α-BiO₄Ta was studied in r²SCANh, where its magnetic moment equals 0.0 μB/atom.